DFT results

| Crystal | Symmetry | Case | Functional | Remark | Result |
|---|---|---|---|---|---|
| Ti₂FeRh₅B₂ | P4/mbm, no. 127 | neutral Fe antisite on the Ti site (Fe(Ti)), 40 atoms per supercell, pure elements as reference | r²SCAN | - | formation energy E_f 1.70 eV |
| HfAu₅(010) | Cmmm, no. 65 | 18.1-Å-thick slab | PBEsol | - | surface energy per unit area 1.11 J/m² |
| Sr₃AgIn(001) | Cmcm, no. 63 | 8.5-Å-thick slab | r²SCAN | - | mean NN distance 3.353 Å; geometric slab thickness excluding atomic radii 5.758 Å; minimum distance between any two atoms 3.171 Å |
| KLiMnCl₆ | P312, no. 149 | - | PBEsol | - | E_f -1.39 eV/atom |
| ZrSn₂S₂Se₄ | Cm, no. 8 | isolated sheet, 1L nanosheet | r2SCAN+D3(BJ) | - | cleavage energy E_cl 0.30 J/m² |
| Mg₃Y₄Ir | P4/mmm, no. 123 | neutral Y antisite on the Ir site (Y(Ir)), 32 atoms per supercell, pure elements as reference | r2SCAN+SOC | doubtful: it includes the strain energy of another functional's geometry | formation energy E_f 2.82 eV |
| Ag₂AlBO₄(100) | I4̄, no. 82 | 12.0-Å-thick slab | HSE12s | - | computed band gap 2.46 eV |
| TiNb₄TaC₆ | P1, no. 1 | P on the C site (P(C)) (next to 3 Nb, 1 Ta and 2 Ti), 1 out of 18 | r²SCAN | - | lattice parameter a 3.172 Å; cell length b 6.353 Å; c 7.114 Å; avg. dopant–NN distance (6 neighbors) 2.408 Å; change in average atomic volume 2.466 % |
| HfTi₂C(100) | Cmmm, no. 65 | 11.4-Å-thick slab | PBEsol | - | work function 4.09 eV |
| Cs2PtF4Cl2 | I4/mmm | (100) surface, 7.0 Å film | HSE06 | - | mean NN distance 2.307 Å; geometric slab thickness excluding atomic radii 6.042 Å; minimum distance between any two atoms 1.946 Å |
| TaSbO₅ | Pmc2₁, no. 26 | - | PBEsol | - | hole effective mass (harmonic mean over directions) 2.000 m_e; Hill shear modulus 68.47 GPa; aggregate Young's modulus Y (VRH) 181.8 GPa; Γ-point frequency of the computational cell's topmost phonon branch 984.3 cm-1; Poisson's ratio (Hill) 0.328; longitudinal wave speed c_L in a polycrystal 6.366 km/s |
| ZnS | P3m1, no. 156 | vanadium on the Zn site (site 3 of 8), 1 out of 24 | r²SCAN | - | total spin magnetic moment of the cell 3 μB; largest atomic spin magnetic moment 2.397 μB |
| Ba₂LaFeO₆ | Fm3̄m, no. 225 | neutral interstitial O (Oᵢ), 30 atoms per supercell, pure elements as reference | r2SCAN+rVV10 | not the ground state; doubtful: it includes the strain energy of another functional's geometry | formation energy E_f 0.97 eV |
| La₂Sc₂BiSb(100) | I4mm, no. 107 | 6.8-Å-thick slab | vdW-DF3-opt2 | doubtful: it includes the strain energy of another functional's geometry | surface energy per unit area 1.11 J/m² |
| HfPdCu | P4/mmm, no. 123 | - | OFR2 | - | DOS near E_F (about ±0.2 eV) 0.444 states/eV per atom |
| Cs₂LiAlCl₆ | Fm3̄m, no. 225 | Cd on the Al site (Cd(Al)), 1 out of 4 | PET-OMat-S (machine-learned potential) | - | substitutional energy 2.24 eV |
| NaCuMnSe2 | Cm | As substituting for Se (next to 1 Cu and 3 Mn), 1 in 12 | r²SCAN | - | lattice parameter a 7.073 Å; cell length b 4.070 Å; c 7.198 Å; avg. dopant–NN distance (4 neighbors) 2.482 Å; change in average atomic volume -0.216 % |
| Ca₅Zn₄Ga | P4/mmm, no. 123 | - | PET-OMat-S (machine-learned potential) | without LO-TO splitting | highest optical phonon frequency at Γ 171 cm-1 |
| Nb₃WSi₂C₆ | P3m1, no. 156 | Ta on the Nb site (Ta(Nb)) (site 1 of 3), 1 out of 9 | HSE06 | - | DOS near E_F (about ±0.4 eV) 0.312 states/eV per atom |
| PbCdBr2I2 | C2/m | sheet, 1 layer | r2SCAN+D3(BJ) | - | conduction band minimum below the vacuum level 3.65 eV |
| GaAlSb₂ | C222, no. 21 | neutral Al monovacancy (V(Al)) (site 1 of 2), 24 atoms per supercell, pure elements as reference | r²SCAN | - | formation energy E_f 2.68 eV |
| Cs2PdSe2 | Immm | - | HSE06 | - | volume 32.8 Å³/atom |
| Sc₅Ag₄Al | P4/mmm, no. 123 | - | r²SCAN | - | DOS near E_F (about ±0.4 eV) 0.783 states/eV per atom |
| Mg₂RuIn(0001) | P6₃/mmc, no. 194 | 4.2-Å-thick slab | rMS-RPBEl | doubtful | DOS near E_F (about ±0.2 eV) 0.785 states/eV per atom |